Computed values

- Ge5Si (space group I-4m2), +1.6% equibiaxial strain in (001), other strain components zero: hybrid DFT (HSE06) mean distance to the nearest neighbour 2.456 Å, shortest distance from Ge to its first shell of neighbours 2.439 Å, longest distance from Ge to its first shell of neighbours 2.477 Å
- Mo3TiC2Ge2 (space group P3m1), constrained to the Nb3TiC2Ge2 lattice: DFT (r2SCAN) mean distance to the nearest neighbour 2.301 Å, mean distance from the Mo site to its 3 nearest neighbours 2.156 Å
- potassium copper oxide (KCuO) (space group I4/mmm), +3% equibiaxial strain in (001), other strain components zero: hybrid DFT (HSE06) mean distance to the nearest neighbour 2.154 Å, shortest distance from Cu to its first shell of neighbours 1.838 Å, longest distance from Cu to its first shell of neighbours 1.838 Å
- zirconium tungsten carbide (Zr2WC2) (space group R3m), constrained to the Ti2WC2 lattice: DFT (r2SCAN) mean distance to the nearest neighbour 2.124 Å, mean distance from the Zr site to its first shell of neighbours 2.189 Å
- GeO2 (space group Pna2_1), +0.5% [100] uniaxial strain: DFT (r2SCAN) (remark: doubtful: two programs disagree under PBEsol) mean distance to the nearest neighbour 1.742 Å, shortest distance from O to its first shell of neighbours 1.742 Å, longest distance from O to its first shell of neighbours 1.748 Å
- VTi2SiC4 (space group P3m1), -1.5% strain along [11-20], no Poisson relaxation: DFT (r2SCAN) mean distance to the nearest neighbour 1.937 Å, shortest distance from Si to its first shell of neighbours 1.873 Å, longest distance from Si to its first shell of neighbours 1.940 Å
- In3AsS2Se4 (space group Cm), constrained to the Sb3AsS2Se4 lattice: r2SCAN+D3(BJ) mean distance to the nearest neighbour 2.600 Å, mean distance from the In site to its 6 nearest neighbours 2.755 Å
- CdGeBr6 (space group R-3), on the lattice of CdSiBr6: DFT (r2SCAN) mean distance to the nearest neighbour 2.532 Å, mean distance from the Ge site to its 6 nearest neighbours 2.497 Å